Simulation summary

Compound	Symmetry	System	Functional	Electron affinity (EA) [eV]	experiment
LiLa₂ReO₆	#14	(010) surface, film 11.3 angstroms in thickness	DFT (PBEsol)	3.7	-
Mg₂GeO₄	#55	(010) surface, film 4.5 angstroms in thickness	DFT (PBEsol)	3.0	-
As₂O₃	-	free-standing 2D crystal	r2SCAN meta-GGA	2.1	-
orthorhombic AgInSe₂	-	(010) surface, film 8.5 angstroms in thickness	r2SCAN meta-GGA	4.4	-
Rb₂TiCl₄Br₂	#139	(100) surface, film 7.1 angstroms in thickness	DFT-LDA	4.9	-
alpha-quartz SiO₂	-	(0001) surface, film 7.3 angstroms in thickness	HSE06@PBE	4.2	SiO2 (phase not stated): electron affinity 0.9 eV
CsK2AsO4	I-42m	(100) surface, 15.9 Å film	DFT (PBEsol)	2.1	-
Al2GaPAs2	Imm2	(010) surface, 11.9 Å film	revTPSS	4.2	-